LaMgRu [Cmce]; r2SCAN meta-GGA; Fermi-level DOS projected onto La 5d orbitals (per eV per La atom) 0.84; Fermi-level DOS projected onto La 4f orbitals (per eV per La atom) 0.081; Fermi-level DOS projected onto Ru 4d orbitals (per eV per Ru atom) 0.41
VRuSi [Ima2]; r2SCAN meta-GGA; Fermi-level DOS projected onto V 3d orbitals (per eV per V atom) 0.97; Fermi-level DOS projected onto Ru 4d orbitals (per eV per Ru atom) 0.53; Fermi-level DOS projected onto Si 3p orbitals (per eV per Si atom) 0.098
Ca3RhZn2 [Pnma]; r2SCAN meta-GGA; Fermi-level DOS projected onto Ca 3d orbitals (per eV per Ca atom) 0.43; Fermi-level DOS projected onto Rh 4d orbitals (per eV per Rh atom) 0.31; Fermi-level DOS projected onto Zn 3d orbitals (per eV per Zn atom) 0.006
Ti6CoZn5 [Immm]; r2SCAN meta-GGA; Fermi-level DOS projected onto Ti 3d orbitals (per eV per Ti atom) 0.70; Fermi-level DOS projected onto Co 3d orbitals (per eV per Co atom) 0.13; Fermi-level DOS projected onto Zn 3d orbitals (per eV per Zn atom) 0.010
Cu2Au [I4/mmm]; r2SCAN meta-GGA; Fermi-level DOS projected onto Cu 3d orbitals (per eV per Cu atom) 0.10; Fermi-level DOS projected onto Au 5d orbitals (per eV per Au atom) 0.076
Sr2Ca4As3F2 [I4/mmm]; r2SCAN meta-GGA; Fermi-level DOS projected onto Sr 4d orbitals (per eV per Sr atom) 0.35; Fermi-level DOS projected onto Ca 3d orbitals (per eV per Ca atom) 0.53; Fermi-level DOS projected onto As 4s orbitals (per eV per As atom) 0.003; Fermi-level DOS projected onto As 4p orbitals (per eV per As atom) 0.036; Fermi-level DOS projected onto F 2p orbitals (per eV per F atom) 0.017
Ti3Ru2 [P4/mmm]; r2SCAN meta-GGA; Fermi-level DOS projected onto Ti 3d orbitals (per eV per Ti atom) 0.78; Fermi-level DOS projected onto Ru 4d orbitals (per eV per Ru atom) 0.15
Mg2CrPd8 [C2/m]; r2SCAN meta-GGA; Fermi-level DOS projected onto Cr 3d orbitals (per eV per Cr atom) 1.53; Fermi-level DOS projected onto Pd 4d orbitals (per eV per Pd atom) 0.66
Rh2NiAl [P4/mmm]; r2SCAN meta-GGA; Fermi-level DOS projected onto Rh 4d orbitals (per eV per Rh atom) 1.02; Fermi-level DOS projected onto Ni 3d orbitals (per eV per Ni atom) 1.33; Fermi-level DOS projected onto Al 3p orbitals (per eV per Al atom) 0.052
ScMgPdAg [F-43m]; r2SCAN meta-GGA; Fermi-level DOS projected onto Sc 3d orbitals (per eV per Sc atom) 1.23; Fermi-level DOS projected onto Pd 4d orbitals (per eV per Pd atom) 0.17; Fermi-level DOS projected onto Ag 4d orbitals (per eV per Ag atom) 0.051
Fe5Pt6Ga [Immm]; r2SCAN meta-GGA; Fermi-level DOS projected onto Fe 3d orbitals (per eV per Fe atom) 0.67; Fermi-level DOS projected onto Pt 5d orbitals (per eV per Pt atom) 0.17; Fermi-level DOS projected onto Ga 4s orbitals (per eV per Ga atom) 0.059; Fermi-level DOS projected onto Ga 4p orbitals (per eV per Ga atom) 0.18
Cr2IrPt [Pmm2]; r2SCAN meta-GGA; Fermi-level DOS projected onto Cr 3d orbitals (per eV per Cr atom) 0.72; Fermi-level DOS projected onto Ir 5d orbitals (per eV per Ir atom) 0.46; Fermi-level DOS projected onto Pt 5d orbitals (per eV per Pt atom) 0.35